Computed values

crystal, system, functional, remark, result
A-La2O3, "Hf–vacancy defect pair (Hf_La–V_O), charge +1, on the O site with 6 La at 2.73 Å", r2SCAN, "such values missed their lab check, which had only other elements", "initial-state La 3d core-level binding energy shift relative to the pristine crystal for an atom 3.0 Å from the defect center -0.02 eV; initial-state ΔEB(La 3d), defective minus perfect crystal, for a single atom 3.1 Å from the defect centre (lower signed value of 2 site types there) 0.03 eV; initial-state La 3d core-level binding energy shift relative to the pristine crystal for an atom 3.1 Å from the defect center (higher value of 2 inequivalent site types at that distance) 0.14 eV; initial-state La 3d core-level binding energy shift relative to the pristine crystal for an atom 3.2 Å from the defect center -0.04 eV; initial-state La 3d core-level binding energy shift relative to the pristine crystal for an atom 4.0 Å from the defect center 0.24 eV; initial-state La 3d core-level binding energy shift relative to the pristine crystal for an atom 4.3 Å from the defect center -0.03 eV"
rhombohedral LaAlO3, "N–vacancy defect pair (N_O–V_O), charge -1", r2SCAN, "such values missed their lab check, which had only other elements", "initial-state ΔEB(La 3d), defective minus perfect crystal, for a single atom 3.5 Å from the defect centre (lower signed value of 2 site types there) -0.41 eV; initial-state La 3d core-level binding energy shift relative to the pristine crystal for an atom 3.5 Å from the defect center (higher value of 2 inequivalent site types at that distance) -0.34 eV; initial-state La 3d core-level binding energy shift relative to the pristine crystal for an atom 3.6 Å from the defect center -0.44 eV"